| Crystal | Space group | Case | Method | Remark | Result |
|---|---|---|---|---|---|
| Ba1 Mg1 O5 Y2 | No. 71 | (100) surface, 7.5 Å film | vdW-DF-cx | - | conduction band minimum below the vacuum level 1.0 eV |
| WPt3 | Pmmn | (100) surface, 6.8 Å film | EAM (force field) | - | surface formation energy 2.0 J/m² |
| Mo3 S2 Se6 Ti1 | No. 156 | V_S⁰ (site 1 of 2), 48-atom cell | MS-PBEl | - | DOS within ~0.4 eV of E_F 0.166 states/eV per atom |
| Hf1 Mg2 O6 Sn1 | No. 146 | V_Mg⁰ (site 1 of 2), 40-atom cell | MS-PBEl | - | net spin magnetization integrated over the cell 2 μ_B; largest local spin magnetic moment μ_spin 0.267 μ_B |
| As4 Ga2 In5 P3 | No. 8 | V_As⁰ (site 2 of 4), 42-atom cell | GGA-PBEsol | doubtful: the moment doesn't fit the electron count, so bands are partly filled on this k-mesh | net spin magnetization integrated over the cell 0.555 μ_B; largest local spin magnetic moment μ_spin 0.050 μ_B |
| TlCuHfSe3 | Cmcm | neutral Hf interstitial, 36-atom cell, from the pure elements | r²SCAN | - | formation energy E_f 1.8 eV |
| SrClBr | P4/nmm | neutral Cl vacancy, 24-atom cell | HISS | - | theoretical largest spacing between adjacent energy levels near the Fermi level 3.985 eV; theoretical E_gap (HOMO-LUMO) 0.981 eV; net spin magnetization integrated over the cell 1 μ_B; largest local spin magnetic moment μ_spin 0.031 μ_B |
| Mn2 O6 Zn1 | No. 162 | V_O⁰, 27-atom cell | AM05 | - | DOS within ~0.4 eV of E_F 0.398 states/eV per atom; DOS spin polarization near E_F 97.88 %; net spin magnetization integrated over the cell 14 μ_B; largest local spin magnetic moment μ_spin 2.414 μ_B |
| C1 Ru2 Y1 Zn2 | No. 123 | N_C, 1 in 4 | MACE-MPA-0 (machine-learned potential) | - | substitutional energy -0.5 eV |
| Ti5In3 | Cmmm | neutral In interstitial, 32-atom cell, In-rich | LDA | doubtful: it includes the strain energy of another functional's geometry | formation energy E_f 1.8 eV |
| Ca4PtAu | P4/mmm | (101) surface, 12.1 Å film | vdW-DF-C09 | - | DOS within ~0.2 eV of E_F 0.358 states/eV per atom |
| Zn3SSe2 | Cc | (010) surface, 5.9 Å film | LDA | - | conduction band minimum below the vacuum level 4.1 eV |
| Al3 As4 In2 P1 | No. 160 | - | HSE06 | - | theoretical largest spacing between adjacent energy levels near the Fermi level 1.412 eV; theoretical E_gap (HOMO-LUMO) 1.412 eV |
| S3 Zr2 | No. 148 | (112̄0) surface, 9.2 Å film | GGA-PBEsol | - | DOS within ~0.2 eV of E_F 0.372 states/eV per atom |
| Fe1 La1 Mn1 Si2 | No. 119 | (100) surface, 5.9 Å film | HSEsol | - | WF 3.8 eV |
| La3 Ni1 Pt2 Sn2 Zn1 | No. 38 | - | MACE-MPA-0 (machine-learned potential) | - | volume per atom 23 Å³/atom |
| Cl6 Mg1 Rb1 Rh1 | No. 149 | Br_Cl, 1 in 18 | HSE06 | - | a-axis lattice constant 6.331 angstrom; unit-cell edge length c 7.472 angstrom; average of the 2 shortest interatomic distances from the doping site 2.573 angstrom; volume change per atom 0.925 % |
| In2 Se1 Sn1 | No. 122 | - | PET-OMat-S+D3(BJ) (machine-learned potential) | - | Hill shear modulus 13.45 GPa; Hill-averaged Young's modulus 36.20 GPa; stiffness matrix element C11 47.20 GPa; stiffness matrix element C12 34.38 GPa; stiffness matrix element C13 33.64 GPa; stiffness matrix element C33 54.02 GPa |
| Al4 As2 Ga1 Sb3 | No. 119 | Cd_Ga, 1 in 5 | vdW-DF-cx | doubtful: it includes the strain energy of another functional's geometry | substitutional energy 0.8 eV |
| As2 Hg1 K2 Na2 | No. 166 | - | r²SCAN | - | volume per atom 33 Å³/atom |
| B2 K1 O6 Ta1 | No. 31 | N_O (site 2 of 4), 1 in 24 | r²SCAN | - | net spin magnetization integrated over the cell 1 μ_B; largest local spin magnetic moment μ_spin 0.669 μ_B |
| Nb1 Si2 Ta2 | No. 127 | (100) surface, 10.0 Å film | MS-B86bl | - | DOS within ~0.2 eV of E_F 0.613 states/eV per atom |
| Ga5 Hf2 | No. 127 | (100) surface, 14.0 Å film | LDA | doubtful: it includes the strain energy of another functional's geometry | surface formation energy 1.7 J/m² |
| In5 N1 P2 Sb2 | No. 160 | (112̄0) surface, 8.4 Å film | r²SCAN | - | surface formation energy 0.3 J/m² |
| Hg1 Se2 Te1 Zn2 | No. 156 | (112̄0) surface, 4.2 Å film | MS0 | - | VBM depth below vacuum 5.6 eV |
| MnAu14Ge | Amm2 | neutral Au vacancy (site 5 of 7), 32-atom cell, from the pure elements | PET-OMat-S (machine-learned potential) | - | formation energy E_f 0.4 eV |
| Au2SiTe4 | I-42m | (101) surface, 10.4 Å film | PET-OMat-S (machine-learned potential) | - | surface formation energy 0.1 J/m² |
| Hf1 Ni4 Si4 Ti3 | No. 215 | Ni_Ti⁰, 24-atom cell, from the pure elements | MACE-MPA-0 (machine-learned potential) | - | formation energy E_f 2.2 eV |
| Al2 P3 Sc1 | No. 187 | Al_Sc⁰, 24-atom cell | LDA | - | DOS within ~0.4 eV of E_F 0.283 states/eV per atom |
| Hf1 Se6 Sn2 | No. 148 | - | rVV10 | - | DOS within ~0.4 eV of E_F 0.378 states/eV per atom |
| H1 N1 Sr1 | No. 107 | (110) surface, 15.9 Å film | PET-MAD-S 1.6+D3(BJ) (machine-learned potential) | - | surface formation energy 0.3 J/m² |
| Sc2 Y1 | No. 164 | Hf_Y, 1 in 9 | WC | - | DOS within ~0.4 eV of E_F 1.751 states/eV per atom |